Calculations on a Si atom (bonded to 1 H at 1.49 Å and 4 O at 1.67 to 1.75 Å; bonded to the added H; 3.5 Å into the amorphous SiO2 from the interface) at interstitial H (charge -1; 3.5 Å into the amorphous SiO2 from the interface) in a stack of (11-20) 4H-SiC with a nitrided SiO2 dielectric with PBEsol ΔSCF on HSE06 geometries (remark: atoms' shifts narrowly missed their lab check; one small model of the interface; the frozen core made Si's shifts 12% too large in test molecules) yield a Si 2p BE shift vs. the same atom without the defect of -2.18 eV, a Si 2p chemical shift due to initial-state effects, relative to the same atom in the defect-free system of -1.94 eV and a Si 2p chemical shift due to final-state effects, relative to the same atom in the defect-free system of -0.24 eV.
Calculations on a Si atom (bonded to 3 O at 1.61 to 1.63 Å and 1 Si at 2.48 Å; 1.2 Å from the defect's centre; 2.1 Å into the amorphous SiO2 from the interface) at an O vacancy (charge 0; 1.0 Å into the amorphous SiO2 from the interface) in a stack of SiO2 film on the Si(111) substrate with PBEsol ΔSCF on HSE06 geometries (remark: atoms' shifts narrowly missed their lab check; one small model of the interface; the frozen core made Si's shifts 12% too large in test molecules; includes this model's interface dipole) yield a silicon 2p core-electron binding energy relative to its average inside the Si with the defect absent of 2.63 eV, an initial-state component of the Si 2p binding-energy shift, referenced to the average peak position inside the pristine silicon of 1.42 eV and a core-hole relaxation contribution to the Si 2p photoelectron binding-energy shift, with zero at the mean line inside the defect-free silicon of 1.21 eV.
With PBEsol ΔSCF on r2SCAN geometries, we obtain for Se on Si's site next to Te on Si's site in diamond cubic Si [Fd-3m] (charge 0, atom: Si with 3 Si at 2.33 to 2.34 Å and 1 Te at 2.57 Å, 2.6 Å from the defect) (remark: such values missed their lab check; one k-point can split like atoms by about 0.3 eV; the frozen core may make Si's shifts 10 to 20% too large; less sure, as charge may have moved towards the hole) a Si 2p core-level shift relative to the perfect crystal of 0.32 eV.
Calculations on a Si atom (bonded to 2 Si at 2.35 to 2.61 Å and 2 Ge at 2.40 to 2.48 Å; 2.0 Å from the defect's centre; 4.6 Å into the Si0.5Ge0.5 from the interface) at a Si vacancy (charge -2; 3.5 Å into the Si0.5Ge0.5 from the interface) in a stack of coherent Si0.5Ge0.5/Si(001) heterostructure with Si0.5Ge0.5 strained to the substrate with r2SCAN ΔSCF on HSE06 geometries (remark: atoms' shifts narrowly missed their lab check; one small model of the interface; the frozen core made Si's shifts 12% too large in test molecules) yield a Si 2p core-level shift (CLS) from the mean binding energy inside the Si0.5Ge0.5 in the absence of the defect of -0.69 eV.
With PBEsol ΔSCF on HSE06 geometries, we obtain for a Si atom (bonded to 3 Si at 2.31 to 2.36 Å and 1 Sb at 2.62 Å; bonded to the added Sb; 2.0 Å into the Si from the interface) at a Si dangling bond (backed by two Si and one O) with Sb in place of the Si (charge 0; 0.1 Å into the Si from the interface) in a stack of HfO2 film on the Si(001) substrate (remark: atoms' shifts narrowly missed their lab check; one small model of the interface; the frozen core made Si's shifts 12% too large in test molecules) a Si 2p BE shift vs. the same atom without the defect of 0.11 eV, a Si 2p chemical shift due to initial-state effects, relative to the same atom in the defect-free system of 0.21 eV and a Si 2p chemical shift due to final-state effects, relative to the same atom in the defect-free system of -0.10 eV.
With PBEsol ΔSCF on r2SCAN geometries, we obtain for C on Si's site next to C on Si's site in 4H-SiC [P63mc] (4H polytype, charge +2, on the Si site with 4 C at 1.88 to 1.89 Å, atom: Si with 4 C at 1.86 to 1.96 Å, 2.9 Å from the defect) (remark: such values missed their lab check; the frozen core may make Si's shifts 10 to 20% too large) a Si 2p binding energy shift with respect to the corresponding site in the pristine bulk of 0.84 eV and a Si 2p binding energy minus its site-averaged value in the defect-free lattice of 0.82 eV.
With PBEsol ΔSCF on HSE06 geometries, we obtain for a Si atom (bonded to 1 O at 1.65 Å, 2 N at 1.75 to 1.80 Å and 1 Si at 2.48 Å; 1.4 Å from the defect's centre; 3.8 Å into the amorphous Si4O5N2 from the interface) at an O vacancy (charge 0; 4.2 Å into the amorphous Si4O5N2 from the interface) in a stack of Si4O5N2 film on the Si(001) substrate (remark: atoms' shifts narrowly missed their lab check; one small model of the interface; the frozen core made Si's shifts 12% too large in test molecules) a Si 2p BE shift vs. the same atom without the defect of -0.35 eV, a Si 2p chemical shift due to initial-state effects, relative to the same atom in the defect-free system of 0.07 eV and a Si 2p chemical shift due to final-state effects, relative to the same atom in the defect-free system of -0.42 eV.
Calculations on F on O's site next to interstitial H in ZrSiO4 [I41/amd] (charge 0, atom: Si with 1 H at 1.45 Å, 3 O at 1.64 to 1.65 Å and 1 F at 2.12 Å, 1.5 Å from the defect) with PBEsol ΔSCF on r2SCAN geometries (remark: such values missed their lab check; the frozen core may make Si's shifts 10 to 20% too large) yield a Si 2p core-level shift relative to the perfect crystal of -0.47 eV.
Calculations on a Si atom (bonded to 1 H at 1.46 Å and 3 O at 1.63 Å; bonded to the added H; 2.1 Å into the amorphous SiO2 from the Si0.75Ge0.25/SiO2 interface at the channel's lower face) at interstitial H (charge -1; 2.0 Å into the amorphous SiO2 from the Si0.75Ge0.25/SiO2 interface at the channel's lower face) in a stack of HfO2/SiO2 on strained Si0.75Ge0.25(001) with the in-plane lattice constant of Si with HSE06 ΔSCF (remark: atoms' shifts narrowly missed their lab check; one small model of the interface; the alloy is an ordered stand-in; atoms move off their sites; the frozen core made Si's shifts 12% too large in test molecules; includes this model's interface dipole) yield a Si 2p core-level shift (CLS) from the mean binding energy inside the Si0.75Ge0.25 in the absence of the defect of 3.10 eV.
Calculations on a Si atom (bonded to 1 H at 1.50 Å and 4 O at 1.68 to 1.76 Å; bonded to the added H; 3.3 Å into the amorphous SiO2 from the interface) at interstitial H (charge -1; 4.5 Å into the amorphous SiO2 from the interface) in a stack of SiO2 on the (001) surface of Si0.75Ge0.25 constrained in plane to the silicon lattice with HSE06 ΔSCF (remark: atoms' shifts narrowly missed their lab check; one small model of the interface; the alloy is an ordered stand-in; the frozen core made Si's shifts 12% too large in test molecules; includes this model's interface dipole) yield a Si 2p core-level shift (CLS) from the mean binding energy inside the Si0.75Ge0.25 in the absence of the defect of 1.72 eV.
Calculations on a Si atom (bonded to 3 O at 1.56 Å; 2.1 Å from the defect's centre; 3.9 Å into the amorphous SiO2 from the interface at the Ga face (0001) of GaN) at an O vacancy (charge +2; 2.5 Å into the amorphous SiO2 from the interface at the Ga face (0001) of GaN) in a stack of GaN capped with SiO2 on its polar surfaces with r2SCAN ΔSCF on HSE06 geometries (remark: atoms' shifts narrowly missed their lab check; one small model of the interface; a bond of the stack has broken; this charge may be bound only by the small cell; the frozen core made Si's shifts 12% too large in test molecules) yield a Si 2p core-electron binding energy shift (ΔCEBE), zeroed at the interior average of the amorphous SiO2 film without the defect of 2.10 eV.
Calculations on a Si atom (bonded to 3 O at 1.59 to 1.83 Å and 1 N at 1.67 Å; 2.5 Å from the defect's centre; 1.2 Å into the amorphous SiO2 from the interface) at an O vacancy (charge +2; 0.2 Å into the amorphous SiO2 from the interface) in a stack of layer of SiO2 on top of Si3N4 with PBEsol ΔSCF on HSE06 geometries (remark: atoms' shifts narrowly missed their lab check; one small model of the interface; the defect has rebonded away from its first site; a final state kept from drawing electrons into an empty level; the frozen core made Si's shifts 12% too large in test molecules) yield a Si 2p BE shift vs. the same atom without the defect of 1.83 eV, a Si 2p chemical shift due to initial-state effects, relative to the same atom in the defect-free system of 1.98 eV and a Si 2p chemical shift due to final-state effects, relative to the same atom in the defect-free system of -0.15 eV.
Calculations on a Si atom (bonded to 3 O at 1.63 to 1.68 Å and 1 N at 1.65 Å; bonded to the added N; 4.6 Å into the amorphous SiO2 from the electrode's outer plane) at N on O's site (4.4 Å into the amorphous SiO2 from the electrode's outer plane) in a stack of amorphous SiO2 sandwiched between Ru(0001) electrodes with 1.1 additional O atoms/nm² with LAK ΔSCF on r2SCAN geometries (remark: atoms' shifts narrowly missed their lab check; one small model of the interface; the frozen core made Si's shifts 12% too large in test molecules) yield a Si 2p BE shift vs. the same atom without the defect of -2.65 eV.
With HSE06 ΔSCF, we obtain for a Si atom (bonded to 4 O at 1.59 to 1.63 Å; 7.3 Å from the defect's centre; 0.6 Å into the amorphous SiO2 from the interface) at interstitial H (charge +1; 2.1 Å into the amorphous SiO2 from the interface) in a stack of o-phase Hf0.5Zr0.5O2(100) on an amorphous SiO2 layer (remark: atoms' shifts narrowly missed their lab check; one small model of the interface; the alloy is an ordered stand-in; the frozen core made Si's shifts 12% too large in test molecules) a Si 2p core-electron binding energy shift (ΔCEBE), zeroed at the interior average of the amorphous SiO2 film without the defect of -0.53 eV.